First-principles data

The Mössbauer hyperfine parameters of 193Ir in Zn₄IrNiLa₂ in Amm2 was studied in r2SCAN meta-GGA, where its Ir quadrupole splitting equals 6.26 mm/s, its iridium electric field gradient (Vzz) equals 37.3 ×10²¹ V/m² and its Ir quadrupolar asymmetry parameter ηQ equals 0.74. Within r2SCAN meta-GGA, the Mössbauer hyperfine parameters of 193Ir in IrPtAgO₆ in P3̄1c is found to have an Ir quadrupole splitting of 1.27 mm/s, an iridium electric field gradient (Vzz) of 8.22 ×10²¹ V/m² and an Ir quadrupolar asymmetry parameter ηQ of 0.14. The 193Ir Mössbauer spectrum of LaIrPdSn2 in P21/m was studied in r2SCAN meta-GGA, where its Ir quadrupole splitting equals 0.10 mm/s, its iridium electric field gradient (Vzz) equals 0.66 ×10²¹ V/m² and its Ir quadrupolar asymmetry parameter ηQ equals 0.21. The Mössbauer hyperfine parameters of 193Ir in IrCr₂Te₆ in C2/m was studied in r2SCAN+rVV10, where its Ir quadrupole splitting equals 0.58 mm/s, its iridium electric field gradient (Vzz) equals 3.52 ×10²¹ V/m² and its Ir quadrupolar asymmetry parameter ηQ equals 0.64. The Mössbauer hyperfine parameters of 193Ir in IrNi₅ in Cmmm was studied in r2SCAN meta-GGA, where its Ir quadrupole splitting equals -0.39 mm/s, its iridium electric field gradient (Vzz) equals -2.41 ×10²¹ V/m² and its Ir quadrupolar asymmetry parameter ηQ equals 0.54. The Mössbauer hyperfine parameters of 193Ir in IrRh₅Cr₂ in Amm2 was studied in r2SCAN meta-GGA, where its Ir quadrupole splitting equals 0.42 mm/s, its iridium electric field gradient (Vzz) equals 2.62 ×10²¹ V/m² and its Ir quadrupolar asymmetry parameter ηQ equals 0.44. The Mössbauer hyperfine parameters of 197Au in Au₂AgBa₂ in P4/mbm was studied in r2SCAN meta-GGA, where its Au quadrupole splitting equals 1.68 mm/s, its gold electric field gradient (Vzz) equals 15.8 ×10²¹ V/m² and its Au quadrupolar asymmetry parameter ηQ equals 0.07. Within r2SCAN meta-GGA, the Mössbauer hyperfine parameters of 193Ir in Ag₅IrMg₆ in Immm is found to have an Ir quadrupole splitting of 0.42 mm/s, an iridium electric field gradient (Vzz) of 2.66 ×10²¹ V/m² and an Ir quadrupolar asymmetry parameter ηQ of 0.30.